Q: What does r²SCANh, of the electrons alone, at long wavelengths give for wurtzite-stannite Cu2CdGeS4 (#31)?
A: The refr. index is 2.609 and the birefringence magnitude is 0.094.

Q: What does r²SCAN+U give for K2Cu9CdV6O26 (#6)?
A: The cell volume per atom is 12.3 Å³ per atom.

Task: estimate the r2SCAN meta-GGA result for palmierite-type Ba3(PO4)2.
Answer: shear modulus 37 GPa and elastic modulus (E) 97 GPa

Q: What does r2SCAN meta-GGA give for the zirconium gallium nitride Zr3Ga2N (#213)?
A: The cell volume per atom is 16.4 Å³ per atom.